Simulation summary

With PET-OMat-S (machine-learned potential), we obtain for SiSn [Fm-3m] an elastic Debye temperature of 214.2 K.

With PBE+D3(BJ), we obtain for bulk Janus 3R-MoSSe (ε_[11-20] = +1%, uniaxial) an energy relative to the unstrained cell of 1.003 meV/atom and a uniaxial stress, positive in tension of 1.852 GPa.